Calculated properties

Compound & Space group & System & Functional & Remark & Result & lab value \\
\hline
BiMn₂Sb (112̄0) & P6̄m2, No. 187 & 8.4 Å thick film & WC & - & density of states within about 0.2 eV of the Fermi level 0.576 states/eV per atom; spin polarisation near the Fermi level -11.12 %; largest spin moment on one atom 3.994 μB & - \\
Ge4Si3C & P3m1 & - & LDA & - & density of states within about 0.2 eV of the Fermi level 0.110 states/eV per atom & - \\
Ti2HgSn & - & (110) film, about 7 Å thick ({101} on the underlying tetragonal axes) & PBE & - & density of states within about 0.2 eV of the Fermi level 1.316 states/eV per atom & - \\
BeCuIrLi & F4̄3m, No. 216 & - & LDA (VWN) & doubtful & density of states within about 0.2 eV of the Fermi level 0.225 states/eV per atom & - \\
ZrTi3 & P63/mmc & (0001) surface, 9.4 Å film & PBE & - & density of states within about 0.2 eV of the Fermi level 1.605 states/eV per atom & - \\
BiSbYb (100) & Amm2, No. 38 & 11.4 Å thick film & PBE & doubtful & density of states within about 0.2 eV of the Fermi level 1.187 states/eV per atom & - \\
C₂GeSi₃ (100) & I4̄m2, No. 119 & 6.5 Å thick film & PBEsol & - & density of states within about 0.2 eV of the Fermi level 0.205 states/eV per atom & - \\
NiSi₂ (111) & Fm3̄m, No. 225 & 12.6 Å thick film & PBE & - & density of states within about 0.2 eV of the Fermi level 0.320 states/eV per atom & - \\
NiTi & - & (010) film, about 10 Å thick, with Pt for the outermost Ni & rev-vdW-DF2 & - & density of states within about 0.2 eV of the Fermi level 1.196 states/eV per atom & - \\
HfN₂Ti & P4/mmm, No. 123 & - & LDA & - & density of states within about 0.2 eV of the Fermi level 0.377 states/eV per atom; mean Fermi velocity 7.873 10⁵ m/s & - \\
NbW (001) & P2₁/m, No. 11 & 15.9 Å thick film & PBE & - & density of states within about 0.2 eV of the Fermi level 0.800 states/eV per atom & - \\
AuPd (112̄0) & R3̄m, No. 166 & 5.7 Å thick film & PBE & doubtful & density of states within about 0.2 eV of the Fermi level 1.036 states/eV per atom & - \\
NiAs-type BiNi (101̄0) & - & 3.6 Å thick film & PBEsol & - & density of states within about 0.2 eV of the Fermi level 1.319 states/eV per atom & - \\
L12 Fe₃Pd (111) & Pm3̄m, No. 221 & 4.3 Å thick film & r²SCAN & - & density of states within about 0.2 eV of the Fermi level 0.973 states/eV per atom; spin polarisation near the Fermi level -71.19 %; largest spin moment on one atom 3.167 μB & - \\
GeNiSiTi & Pmn2₁, No. 31 & - & PBE & - & density of states within about 0.2 eV of the Fermi level 0.331 states/eV per atom & - \\
N₃NbTa₂ (101̄0) & P6̄2m, No. 189 & 8.9 Å thick film & PBE & - & density of states within about 0.2 eV of the Fermi level 0.524 states/eV per atom & - \\
C₂GeSi₂Sn & P3m1, No. 156 & - & PBEsol & - & density of states within about 0.2 eV of the Fermi level 0.139 states/eV per atom & - \\
CoO₄SrY (100) & I4mm, No. 107 & 5.5 Å thick film & r2SCAN+rVV10 & - & density of states within about 0.2 eV of the Fermi level 0.500 states/eV per atom & - \\
As & Cmce, No. 64 & sheet, 5 layers thick & r²SCAN & - & density of states within about 0.2 eV of the Fermi level 0.053 states/eV per atom & - \\
layered LiMoO₂ & R3̄m, No. 166 & - & LDA & - & density of states within about 0.2 eV of the Fermi level 0.249 states/eV per atom; mean Fermi velocity 6.765 10⁵ m/s & - \\
Co₂Ru & P3̄m1, No. 164 & - & LDA & - & density of states within about 0.2 eV of the Fermi level 1.556 states/eV per atom; mean Fermi velocity 3.121 10⁵ m/s; spin polarisation near the Fermi level -21.43 %; largest spin moment on one atom 1.326 μB & - \\
NbO₄Ti & I4̄m2, No. 119 & - & PBE & - & density of states within about 0.2 eV of the Fermi level 0.582 states/eV per atom; spin polarisation near the Fermi level 72.09 %; largest spin moment on one atom 0.356 μB & - \\
FeGe₂Mn & P2₁, No. 4 & - & PBEsol & - & density of states within about 0.2 eV of the Fermi level 0.729 states/eV per atom; spin polarisation near the Fermi level -59.69 %; largest spin moment on one atom 1.845 μB & - \\
MoSi₄W & - & (100) film, film thickness ca. 8 Å, Miller indices {001} in the underlying tetragonal lattice, As substitution at the outermost Si positions & PW91 & - & density of states within about 0.2 eV of the Fermi level 0.698 states/eV per atom & - \\
WRh3 & P63/mmc & - & BLYP & - & density of states within about 0.2 eV of the Fermi level 0.776 states/eV per atom & - \\
CoGe₂Pd (100) & Pmn2₁, No. 31 & 5.1 Å thick film & PBEsol & - & density of states within about 0.2 eV of the Fermi level 0.699 states/eV per atom & - \\
bcc Fe & Im3̄m, No. 229 & - & r²SCAN & - & density of states within about 0.2 eV of the Fermi level 0.698 states/eV per atom; mean Fermi velocity 4.583 10⁵ m/s; spin polarisation near the Fermi level -65.02 %; largest spin moment on one atom 2.759 μB & ordered moment 2.18 μB (for Fe, spin moment, 3d plus 4s, neutron diffraction) \\
Au₂CdHfSn₂ & R3m, No. 160 & - & revPBE & - & density of states within about 0.2 eV of the Fermi level 0.229 states/eV per atom & - \\
bcc W (111) & - & 7.3 Å thick film & PBEsol & - & density of states within about 0.2 eV of the Fermi level 0.918 states/eV per atom & - \\
theta-NTa (112̄0) & P6̄m2, No. 187 & 8.8 Å thick film & PBEsol & - & density of states within about 0.2 eV of the Fermi level 0.517 states/eV per atom & - \\
LiPSiZr (100) & P4/nmm, No. 129 & 5.3 Å thick film & LDA & - & density of states within about 0.2 eV of the Fermi level 0.716 states/eV per atom & - \\
In₆Sn & C2/m, No. 12 & - & PBE & - & density of states within about 0.2 eV of the Fermi level 0.442 states/eV per atom & - \\